Simulation summary

the dissociation of adsorbed MoO2F2 into adsorbed MoOF2 and O on Si-precovered Mo(110) (10.7 Si atoms per nm²) (1.12 nm² surface supercell) was studied in r2SCAN+rVV10//rev-vdW-DF2 (remark: the same calculation in rev-vdW-DF2 missed its lab check on clean surfaces' barriers; the barrier may be too high, as the path starts above the reactants' lowest state), where its TS energy vs. gas-phase reactant equals -1.71 eV.
Within RPBE//rev-vdW-DF2, the reaction Ru(acac)2(CO)2* → Ru(acac)(CO)2* + acac* on Ru(0001) precovered with 5.0 H per nm² (1.59 nm² cell, acac: acetylacetonate) (remark: the search may have missed a lower arrangement of the layer; DFT didn't follow the whole path) is found to have a TS energy vs. gas-phase reactant of 1.51 eV.
Within r2SCAN+rVV10//rev-vdW-DF2, the breakup of surface-bound Rh(CH2CHCH2)(CO)2 into adsorbed Rh(CO)2 and CH2CHCH2 fragments on the (111) face of rhodium already carrying 6.0 NH per square nanometer (1.01 nm² surface supercell) (remark: the same calculation in rev-vdW-DF2 missed its lab check on clean surfaces' barriers; the barrier may be too high, as the path starts above the reactants' lowest state; the layer rearranges into a higher form than its reference, and a lower one may exist; DFT didn't follow the whole path; the slab's lower magnetic state isn't used) is found to have a TS energy vs. gas-phase reactant of -1.62 eV and a transition-state energy relative to that on the clean surface, both referenced to the gas phase of 1.66 eV.
Within RPBE//rev-vdW-DF2, the reaction Ir(acac)(CO)2* → Ir(acac)(CO)* + CO* on Ir(211) precovered with 5.5 H per nm² (1.82 nm² cell, acac: acetylacetonate) (remark: the top lies below the separated reactants or products) is found to have a TS energy vs. gas-phase reactant of -0.41 eV and a transition-state energy relative to that on the clean surface, both referenced to the gas phase of 1.58 eV.